Simulation summary

Fe2CoPd3Ni2 (No. 160), at 6 GPa by DFT-r2SCAN → DOS within ~0.2 eV of EF 0.896 states/eV per atom, spin polarization near the Fermi level -66.33 %, maximum site-projected spin moment 3.102 μ_B
TaCo2 (No. 227), -4.5% uniaxial strain along [111] by PBEsol+DMFT → maximum PM-phase persistent d-shell moment 0.297 μ_B, maximum instantaneous local moment of a d shell 1.478 μ_B, mass enhancement m*/m 1.364